{"compound": "K2Sb4O11", "space_group": "C2/m, #12", "method": "r2SCAN + spin-orbit coupling", "spin splitting ΔE_VB [meV]": 0.00, "linear-in-k valence-band spin-splitting parameter [eV Å]": 0.00, "spin splitting of the conduction band [meV]": 0.00, "spin-splitting coefficient α_CB [eV Å]": 0.00}
{"compound": "Np2URb3Se6", "space_group": "C2/m, #12", "method": "r2SCAN+rVV10", "ΔE_hull [meV per atom]": 0.0, "E_coh [eV atom⁻¹]": 4.62, "crystallographic density D_x [g/cm^3]": 6.24, "ΔE_f with SOC [eV atom⁻¹]": -1.665}